ordered Ge₀.₅Si₀.₅C (R3m), In incorporated on the Si sublattice, substituted fraction x = 1/7 by DFT-PBE => substitution energy E_sub 1.98 eV